DFT results

According to PBE, tetragonal elemental iodine (I) (P4_12_12) has a crystal density of 4.38 g/cc, a decomposition energy (negative if stable) of 13 meV atom⁻¹ and a cohesive energy E_c of 1.31 eV atom⁻¹. In the lab, I (Cmce) shows a cohesive energy of 1.1065 eV per atom (atomisation enthalpy at 298 K, vapor pressure). In the lab, I2 (rhombic, Cmce) shows a density of 4.93 g/cm³.

At the r2SCAN level, monoclinic Cs2AgAlC6 (Cm) shows an atomic volume of 26 Å³/atom.